Formula	Space group	Functional	Remark	ħω_ph at 50% of cumulative ρ(77 K) [meV]
cubic Li-Ga compound LiGa	Fd3̄m	r²SCAN	Its bands change steeply within kT of the Fermi level, as in a semimetal, so the values depend strongly on where the functional puts the bands' edges	9.9